Simulation summary

At the MACE-MPA-0 (machine-learned potential) level, Zr₂CrWTa₄C₈ in P1̄ (-1.5% biaxial strain parallel to (001)) shows a mean atomic volume of 11.0 Å3/atom.
At the PBEsol level, GaAl₆NP₆ in Cm shows a mean atomic volume of 18.6 Å3/atom.